Simulation summary

When the (110) surface of MgHg2CdSe4 in I-42m (ending in Hg2Se2 over MgCdSe2, from the bulk band edges) is calculated with r2SCAN+rVV10, the electron affinity is 5.42 eV.

When a defect pair of H in an interstitial position and an Y substitutional on Zr in monoclinic HZO in Pc, monoclinic (an ordered alloy) is calculated with HSE06 (remark: shallow levels aren't counted), the highest stable charge is 1 e and the lowest stable charge is -2 e.

We ran HSE06 on Mg on Al's site next to Ti on Al's site in α-Al2O3 in R-3c and found that its net spin moment (charge +1) is 1 μB, its net spin moment (charge 0) is 0 μB, its net spin moment (charge -1) is 1 μB and its net spin moment (charge -2) is 2 μB.

We ran DD-RSH-CAM on a F substitutional on O in γ-tantalum oxynitride (site 4i at 0.14 0 0.51) (remark: further charges may be stable) and found that its transition level above valence band (+1/0) is 3.85 eV and its transition level below conduction band (+1/0) is 0.01 eV.

When triclinic Mo<sub>6</sub>LaSe<sub>4</sub>S<sub>4</sub>(101) surface in P1, triclinic (terminated by S over Se and Mo and, on the other side, terminated by Se over S) is calculated with r²SCAN, the mean surface energy is 0.57 J/m² and the mean tensile surface stress averaged over directions is 0.6 N/m.

When trigonal In<sub>2</sub>AuNi(10-11) surface in P-3m1, trigonal (terminated by half a plane of Ni over In) is calculated with r²SCAN, the outer atoms move out from slab middle (Ni) is -0.29 Å.

We ran r2SCAN+U on monoclinic FeTeO<sub>3</sub>F(011) surface in P2<sub>1</sub>/c, monoclinic (terminated by F over F and TeO) and found that its surface energy is 0.63 J/m².

When orthorhombic lanthanum yttrium oxide(001) surface in Pnma, orthorhombic (terminated by 2 O over O, from the bulk band edges) is calculated with HSE06, the ionization energy is 6.20 eV.

When ThCr2Si2-type HoIr₂Si₂ (103) (top layer Ir, then Si) is calculated with r²SCAN, the tensile surface stress averaged over directions is 0.1 N/m.

We ran r2SCAN with HSE06 band edges on Ca vacancy in CaIn2S4 in Cccm (in the growth that favours it most) and found that its formation energy with Fermi level in mid gap is 1.04 eV.

We ran r2SCAN with HSE06 band edges on Cl on O's site in NaBaP3O9 in P212121 (site 4a at 0.01 0.06 0.93, in the growth that favours it most) and found that its formation energy with Fermi level at valence band top (charge +1) is -1.98 eV, its formation energy with Fermi level at valence band top (charge 0) is 2.83 eV and its formation energy with Fermi level at valence band top (charge -1) is 7.17 eV.

We ran r²SCAN on orthorhombic IrRuO<sub>4</sub>(010) surface in Cmmm, orthorhombic (terminated by O over RuIrO<sub>2</sub>) and found that its moment within spheres of topmost atoms (Ru) is 0.97 μB.